Simulation summary

Hg2Ge2SeS (Fmm2) was studied in r²SCAN (remark: doubtful: it includes the strain energy of another functional's geometry), where its ΔE vs. Pmm2 order equals -3.542 meV/atom.

Within PBEsol, ordered InAs0.25Sb0.75 (Amm2) is found to have a ΔE vs. Pmm2 order of 5.792 meV/atom.

Within r²SCAN, GaInPAs (Ima2) is found to have a ΔE vs. Pmm2 order of 6.701 meV/atom.

Within r²SCAN, Ga2Al2AsSb3 (Pmm2) (ordered Pm structure) is found to have a ΔE vs. Pmm2 order of 1.289 meV/atom.

CaSnCd2O4 (P1) was studied in HSE06 (remark: doubtful: it includes the strain energy of another functional's geometry), where its ΔE vs. Pmm2 order equals -20.77 meV/atom.

Ta5VRhNi (P1) (P1 order with 58% unlike pairs) was studied in HISS (remark: doubtful: it includes the strain energy of another functional's geometry), where its ΔE vs. Pmm2 order equals 0.294 meV/atom.

MoSi3C4 (Fmm2) (Aem2 order) was studied in r²SCAN (remark: doubtful), where its ΔE vs. Pmm2 order equals 35.02 meV/atom.

Within r2SCAN+SOC, Cu4In3Bi (Cm) (remark: doubtful: it includes the strain energy of another functional's geometry) is found to have a ΔE vs. Pmm2 order of -5.783 meV/atom.

Within MACE-MPA-0 (machine-learned potential), Ti2SSe3 (Cm) (remark: doubtful: it includes the strain energy of another functional's geometry) is found to have a ΔE vs. Pmm2 order of -1.140 meV/atom.

Within HSE06+D3, SiSSe (P2221) is found to have a ΔE vs. Pmm2 order of -14.16 meV/atom.

InAl3As4 (Fmm2) was studied in PET-OMat-S+D3(BJ) (machine-learned potential), where its ΔE vs. Pmm2 order equals -4.091 meV/atom.